Computed values

transition-state theory on HSE06-D3(BJ)//r2SCAN+rVV10 (no better than guessing on published processes) predicts that the initial uptake of tricarbonyl(trimethylenemethane)ruthenium after the inhibitor trimethoxy(propyl)silane (100 Pa; a full layer wherever it stays) on WO3 (amorphous, OH: 4.1 nm⁻², W native oxide model) vs SiO2 (amorphous, OH: 4.1 nm⁻²) (under 10 Pa of precursor) (remark: r2SCAN+rVV10 missed its lab check on sticking probabilities; first steps on ideal surfaces, not a film's selectivity; one patch of a glass that a learned potential made; the limits are for a further step that takes 1 s or no time; the reference surface relaxed to a lower form; the slab has a lower form; this approach missed its lab check on selectivity; uptake on oxidised W is rough) has a lower bound on log₁₀(r_W,ox/r_SiO2) for oxidized W at 250 °C of -5.2, a lower bound on log₁₀(r_W,ox/r_SiO2) for oxidized W at 350 °C of -4.2, an upper limit of log10 of the uptake rate on oxidised W over that on SiO2 at 250 °C of -2.9 and an upper limit of log10 of the uptake rate on oxidised W over that on SiO2 at 350 °C of -0.2.